Calculated properties

## a-InGaZnO4, In atom (with a share of the trapped electrons; neighbours O at 2.32, 2.37 and 2.51 Å; nearest metal Zn at 3.05 Å; 3.56 Å from the defect) at interstitial H (charge -1; as a hydroxyl; nearest metals Ga at 2.4 Å, In at 2.6 Å, Ga at 2.7 Å, Zn at 2.8 Å and In at 3.3 Å)
LAK ΔSCF on r²SCAN geometries results
remark: not checked against measurements; a learned potential made the glass; it may ionize in a larger cell; metals trap two of the electrons, and in HSE06 such forms are almost never as stable as charge +1; without the cell's charged background, about 0.2 eV higher per unit of positive charge
In 3d binding energy relative to the average for indium in the defect-free film: -0.24 eV